Formula, Space group, Functional, Shear modulus (Hill average) [GPa], Young's modulus (Hill average) [GPa], Elastic constant C11 [GPa], Elastic constant C12 [GPa], Elastic constant C44 [GPa]
Co₃Fe₈Ni, No. 221, PET-OMat-S (machine-learned potential), 18.31, 52.51, 162.4, 116.8, 15.82